crystal  symmetry  functional  remark  excess enthalpy over a mechanical mixture of Pm3̄n Mo₃Sn and Pm3̄n Mo₃Pb [meV/atom]
cubic PbSnMo₆  Pm3̄, #200  TM  doubtful: it includes the strain energy of another functional's geometry  1.542